Simulation summary

Q: What does PET-OMAD-S (machine-learned potential) give for BeCd₆Te₇ (space group R3)?
A: The bulk modulus K is 42 GPa.